Simulation summary

1. WO(C2H5)Cl3* dissociation into WOCl3* and C2H5* on W(110): harmonic transition-state theory on rev-vdW-DF2 (remark: this method missed its lab check on barriers; a lower path, on which other bonds change too, may exist; only an estimate, as no saddle converged) log10 of the forward rate constant in s⁻¹ (200 °C) 0.9, log10 of the forward rate constant in s⁻¹ (300 °C) 2.9, log10 of the forward rate constant in s⁻¹ (400 °C) 4.3, log10 of the backward rate constant in s⁻¹ (300 °C, per site at unit coverages) -5.1
2. SiBrN(CH3)2 on Si-terminated Mo3Si(110): optB88-vdW//rev-vdW-DF2 (remark: the same calculation in rev-vdW-DF2 missed its lab check) formation energy (against CH4(g), NH3(g), SiH4(g), HBr(g) and H2(g)) -0.93 eV
3. the gas-phase protolysis Pt(MeCp)(CH3)3 + H2O2 → Pt(MeCp)(CH3)2(OOH) + CH4: transition-state theory with Eckart tunneling on ωB97M-V//ωB97X-D3(BJ) (remark: this method missed its lab check on rates) log10 of the rate constant in cm³ molecule⁻¹ s⁻¹ (100 °C, high-pressure limit) -38.0, log10 of the rate constant in cm³ molecule⁻¹ s⁻¹ (200 °C, high-pressure limit) -33.2, log10 of the rate constant in cm³ molecule⁻¹ s⁻¹ (300 °C, high-pressure limit) -30.0, log10 of the rate constant in cm³ molecule⁻¹ s⁻¹ (400 °C, high-pressure limit) -27.7
4. a-SiCN:H (39 at.% H, Si36N22C28H54), reaction Si-N + HF → Si-F + H-N of one molecule with one Si-N bond, at one 1.77 Å bond picked as typical, with the attacked Si bonded to 1 N and 3 C, and the leaving N to 3 Si at angles of 113° and 119° to the bond, at the transition state: r2SCAN+rVV10 (remark: the glass is a bond-switching model; the highest of 2 saddles) Bader charge of the attacked Si 2.81 e, Bader charge of the leaving N -2.12 e, Bader charge of the molecule's F -0.83 e, Bader charge of the transferred H 0.55 e
5. reaction Al(N(CH3)2)2(CH3)* → Al(N(CH3)2)2* + CH3* on Al-terminated γ-TiAl(110): harmonic transition-state theory on rev-vdW-DF2 (remark: this method missed its lab check on barriers; the saddle has no imaginary mode on a rigid slab) log10 of the forward rate constant in s⁻¹ (200 °C) 5.5, log10 of the forward rate constant in s⁻¹ (300 °C) 6.9, log10 of the forward rate constant in s⁻¹ (400 °C) 7.8, log10 of the backward rate constant in s⁻¹ (300 °C, per site at unit coverages) 8.0, log10 of the reaction probability per collision from the gas (300 °C) 0.0
6. substitutional Zn at the Mo site 3.1 Å below the Si-terminated (112) surface of tetragonal MoSi2: rev-vdW-DF2 (remark: this method missed its lab check on pure metals) substitution energy (Zn taken from solid Zn, Mo returned to solid Mo) 2.90 eV, segregation energy (from the like site 5.0 Å deep, negative if this site is favored) -0.43 eV
7. bare Ru(0001), surface Ru atom (bonded to H and 9 Ru; level with the adsorbate-free surface's top heavy atom; one of 2 alike) beside intact adsorbed SiMe3(NHSiMe3), coverage 0.99 per nm²: r2SCAN on r2SCAN+rVV10 geometries (remark: at best metastable, as a reacted form is lower) Bader charge of Ru (ground state) 0.00 e, Bader charge of Ru (with the core hole, counting its charge) -0.27 e
8. amorphous SiO2 with 4.1 OH per 100 Å² of surface, Hf(NO3)4 adsorbed on a full inhibitor layer of bis(dimethylamino)dimethylsilane (bound by SiMe2(NMe2)2 + H* → SiC4H12N* + C2H7N; 2.1 per nm²), less one molecule per cell,, 1.45 nm² supercell, gas pressure 10 Pa: transition-state theory on rev-vdW-DF2//r2SCAN+rVV10 (remark: not checked against measurements; one patch of a glass that a learned potential made; the reference layer relaxed to a lower form; the slab has a lower form; with estimated vibrations) log10 of the equilibrium fractional coverage by the intact molecule, ignoring reactions (250 °C) -8.5
9. wurtzite AlN alloyed with Mg and Zr at 8.33% and 8.33% of the cation sites, respectively, (0001) thin film under -2% biaxial strain, one quasirandom Al40Mg4Zr4N48 supercell: r2SCAN+rVV10 density 3.600 g/cm³, effective polar phonon frequency (perpendicular to c) 660 cm-1, effective polar phonon frequency (along c) 573 cm-1
10. t-phase ZrO2 (P42/nmc) with 18.8% Cr (cation-site basis) and 4.69% compensating O vacancies (O-site basis), zero stress, one Zr26Cr6O61 special quasirandom structure (SQS): DFT (PBEsol) (remark: not checked against measurements; the tetragonal cell is distorted, and is tetragonal only on average) shortest edge of the pseudocubic cell 5.026 Å, middle edge of the pseudocubic cell 5.063 Å, longest edge of the pseudocubic cell 5.092 Å
11. low-density non-crystalline InGaZnO4 (mass density 5.53 g/cm³), O atom (neighbours Ga at 1.81 Å (which has 4 O), In at 2.09 Å (5 O), In at 2.15 Å (5 O), Zn at 2.37 Å (5 O)), defect-free quenched configuration #8: DFT (r2SCAN) (remark: not checked against measurements; a learned potential made the glass) initial-state O 1s binding-energy shift (relative to its element's mean in the defect-free film) 0.04 eV
12. amorphous Al2O3 on an amorphous InGaZnO4 substrate, O atom (bonded to 1 Al at 1.72 Å, 1 Zn at 1.87 Å and 1 In at 2.08 Å; 3.1 Å from the defect's centre; 2.0 Å into the amorphous InGaZnO4 from the interface) at an O vacancy with added 2 F (charge 0; 0.5 Å into the amorphous Al2O3 from the interface) in a stack: PBEsol ΔSCF on HSE06 geometries (remark: atoms' shifts narrowly missed their lab check; one small model of the interface; includes a wider rearrangement of the stack; atoms move off their sites) core-level O 1s binding-energy shift (relative to the mean line inside the amorphous InGaZnO4 without the defect) 0.49 eV, initial-state part of the O 1s shift (relative to the mean line inside the amorphous InGaZnO4 without the defect) -0.18 eV, final-state (screening) part of the O 1s shift (relative to the mean line inside the amorphous InGaZnO4 without the defect) 0.67 eV
13. polar orthorhombic (Pca21) HfO2 with Zr on 75% of the cation sites, stress-free, one quasi-random Zr24Hf8O64 cell: r2SCAN+rVV10 mean Bader charge of Zr 2.69 e, mean Bader charge of Hf 2.73 e, mean Bader charge of O -1.35 e
14. isolated neutral Br–Te atom pair, lowest-energy electronic solution found, classical scattering integral over the repulsive part of the pair potential, Te impact on Br at rest, energy as E_lab: scalar-relativistic r2SCAN (remark: not checked against measurements) nuclear stopping cross section (at 260 eV) 643 eV Å², nuclear stopping cross section (at 779 eV) 1200 eV Å², nuclear stopping cross section (at 2597 eV) 2200 eV Å², nuclear stopping cross section (at 7791 eV) 3440 eV Å²
15. gas-phase reaction SnMe3(nBu) → SnHMe3 + C4H8, C4H8: 1-butene: transition-state theory on PBE0-D3(BJ) (remark: not checked against measurements) log10 of the high-pressure rate constant in s⁻¹ (200 °C) -20.8, log10 of the high-pressure rate constant in s⁻¹ (300 °C) -14.8, log10 of the high-pressure rate constant in s⁻¹ (400 °C) -10.5
16. a single Ir adatom on Si(100)-(2×1), with one NH2 and one H on each dimer, and every NH2 on the same side of the row, including any reaction with the surface: DFT (PBEsol) (remark: the same calculation in r2SCAN+rVV10 missed its lab check; an atom lies within the surface; it reacts with the surface, and a lower structure may well be missing) binding energy against the free atom (positive if bound) 7.11 eV
17. gaseous Ge(iPr)Cl3, name: trichloro(isopropyl)germane: ωB97X-D3(BJ) Hirshfeld charge on the Ge atom 0.42 e, Hirshfeld charge on the isopropyl ligand 0.02 e, Hirshfeld charge on each Cl atom -0.14 e
18. bare C54 TiSi2(001) surface, reaction HfCp2Me2 → Hf(C5H5)Me2* + C5H5* (HfCp2Me2 = bis(cyclopentadienyl)dimethylhafnium), 1.57 nm² supercell, gas pressure 10 Pa: transition-state theory on rev-vdW-DF2//r2SCAN+rVV10 (remark: this method missed its lab check on sticking probabilities; a lower, reacted state exists; other bonds change too; the saddle may be that of another motion; the slab has a lower form) Arrhenius activation energy of the reaction from the adsorbed state (250 °C) 0.24 eV, log10 of the rate constant of the reaction from the adsorbed state in s⁻¹ (250 °C) 8.5, log10 of the reverse rate constant in s⁻¹ (250 °C) -1.1, log10 of the forward rate per site in s⁻¹, ignoring the reverse reaction (250 °C) 4.1
19. the Σ77 (8-23)[11-2] symmetric tilt grain boundary in CsCl-type RuAl: DFT (r2SCAN) radius of the largest interstitial hole, to the nearest nucleus 2.24 Å
20. clean Si(001)-2×1, with its top layer of Sb, reaction Sn (adatom) + Sb (top layer) → Sn (top layer) + Sb (adatom) (incorporation of an adatom), 2.36 nm² cell: HSE06-D3(BJ)//r2SCAN+rVV10 (remark: not checked against measurements; includes a rearrangement of the surface) incorporation energy (negative if favourable) 0.77 eV
21. aqueous reaction SiF3-N(SiH3)2 + HF + CH3COOH (Si–N cleavage, silicon nitride cluster model), reactants plus 3 explicit H2O, preformed etchant complex conc. 1 M, associative mechanism: r2SCAN-D4/SMD//B3LYP-D4 (remark: this method missed its lab check) Gibbs energy of the third intermediate relative to the separated reactants (adduct, 25 °C) -29.5 kJ/mol, Gibbs energy of the fourth intermediate relative to the separated reactants (adduct, 25 °C) -24.0 kJ/mol, Gibbs energy of the fifth transition state relative to the separated reactants (Si-N breaks, 25 °C) -14.4 kJ/mol, Gibbs energy of the product complex relative to the separated reactants (25 °C) -39.1 kJ/mol
22. the gas-phase reaction Mo(NtBu)2(NEt2)2 → Mo(NtBu)2(NEt2) + NEt2: ωB97M(2)//PBE0-D3(BJ) (remark: not checked against measurements) bond dissociation enthalpy at 298 K 322.9 kJ/mol
23. Pca2₁ Hf0.5Zr0.5O2 with 3.12% Mg on cation sites, compensated by vacancies on 1.56% of O sites, ε_xx = ε_yy = -3% referred to the polar phase's (111) plane, this phase's own lowest-energy orientation, one SQS realization, Zr16Hf15MgO63: r2SCAN+rVV10 effective coordination number of Mg 5.5, mean bond length of Mg 2.067 Å, effective coordination number of Hf 6.7, mean bond length of Hf 2.106 Å, effective coordination number of Zr 6.7, mean bond length of Zr 2.122 Å
24. hydroxylated monoclinic HfO2(-111) surface (2.3 terminal OH/nm², 2.3 bridging OH/nm²), surface Hf atom (bonded to 6 O, and to Cl of the adsorbate; 1.7 Å below the adsorbate-free surface's top heavy atom) beside reacted SiH3Cl (split into SiH3 (on Hf and O) and Cl (on Hf)), θ = 0.76 nm⁻²: HSE06 ΔSCF on r2SCAN+rVV10 geometries (remark: its lab check passed, but had no case like this; other products may be lower; less sure for a transition metal in a compound) core-level Hf 4f7/2 binding-energy shift (relative to the substrate's own line) 0.10 eV
25. isolated neutral C–Ba atom pair, pair energy minus the sum of the isolated-atom energies, lowest state found: scalar-relativistic ωB97M-V (remark: not checked against measurements) interaction energy (0.45 Å apart) 941.9 eV, interaction energy (0.5 Å apart) 699.9 eV, interaction energy (0.6 Å apart) 402.7 eV, interaction energy (0.7 Å apart) 245.7 eV, interaction energy (0.8 Å apart) 156.2 eV, interaction energy (0.9 Å apart) 100.2 eV
26. terminal O with a dangling bond, attached to one Si, near the interface of SiO2 on Si(001) in model 2, 3.4 Å into the amorphous SiO2 from interface 2, total charge 0, reaction: O-H + H′2 → O-H′ + HH′: r2SCAN+rVV10 + transition-state theory with a kT/h prefactor (remark: one path at one site in one model; the same calculation in HSE06 missed its lab check) log10 of the zero-point-corrected forward rate per second (at 125 °C) -18.0, log10 of the zero-point-corrected forward rate per second (at 400 °C) -5.2, log10 of the zero-point-corrected reverse rate per second (at 125 °C) -18.5, log10 of the zero-point-corrected reverse rate per second (at 400 °C) -5.4
27. NHNH(ads) on β-Mo2N(001) (Mo/N-term.): detailed balance with unit sticking on optB88-vdW//rev-vdW-DF2 (remark: the same calculation in rev-vdW-DF2 missed its lab check on binding energies) log10 of the desorption rate constant in s⁻¹ (200 °C) -19.6, log10 of the desorption rate constant in s⁻¹ (300 °C) -13.2, log10 of the desorption rate constant in s⁻¹ (400 °C) -8.6
28. gaseous InMe2(iBu), name: isobutyldimethylindium: B2GP-PLYP-D3(BJ)//ωB97X-D3(BJ) (remark: not checked against measurements) vertical ionization energy 8.50 eV, adiabatic ionization energy 7.51 eV, adiabatic electron affinity 0.25 eV, anion vertical detachment energy 0.98 eV
29. the aqueous oxidation of the In-As bond of In(OH)2(H2O)-AsH2 (a cluster model of InAs) by Br2, 3 further explicit waters, etchant at 1 mol/L, multistep oxidation: r2SCAN-D4/SMD//B3LYP-D4 (remark: this method missed its lab check; includes the metal's uptake of water; the metal may hold too few waters) Gibbs energy of the reactant complex relative to the separated reactants (25 °C) -1.6 kJ/mol, Gibbs energy of the intermediate relative to the separated reactants (with the bond whole and no new group other than water on the metal after the oxidant has split, 25 °C) -164.7 kJ/mol, Gibbs energy of the product complex relative to the separated reactants (25 °C) -248.3 kJ/mol
30. In in place of Hf at the 180° domain wall on (010) in polar orthorhombic (Pca21) Hf0.5Zr0.5O2, with the tetragonal pattern reversed and the polar layers in register, which is locally Pbca, cations ordered in planes that alternate along c, charge -1, defect at (0, 0, 0) of the non-polar parent's cell, one defect per 53 Å² of wall, wall moving with oxygen crossing the cation plane: PBEsol on r2SCAN+rVV10 geometries (remark: not checked against measurements) barrier for the same area of wall without the defect 0.729 eV
31. gas-phase reaction SnCl2(NH3) → SnCl2 + NH3: ωB97M-V//PBE0-D3(BJ) (remark: not checked against measurements) bond dissociation enthalpy at 298 K 89.4 kJ/mol, Gibbs energy of reaction at 298 K and 1 bar 50 kJ/mol, Gibbs energy of reaction at 500 K and 1 bar 23 kJ/mol, Gibbs energy of reaction at 700 K and 1 bar -4 kJ/mol
32. the gas-phase reaction Se(NEt2)2 + NH3 → Se(NH2)(NEt2) + HNEt2: transition-state theory on ωB97M(2)//ωB97M-V (remark: not checked against measurements; the barrier from the reactants' complex may be much higher) log10 of the rate per molecule in s⁻¹ under 100 Pa of the co-reactant (200 °C) -13.6, log10 of the rate per molecule in s⁻¹ under 100 Pa of the co-reactant (300 °C) -10.9, log10 of the rate per molecule in s⁻¹ under 100 Pa of the co-reactant (400 °C) -9.0